Computed values

r2SCAN+rVV10 run on (110) surface of rock salt (Fm-3m) AlN, Δμ_H2O = -1.0 eV relative to a free H2O molecule at 0 K, lowest-energy termination found (remark: this method missed its lab check) finished: surface energy γ = -0.99 J m-2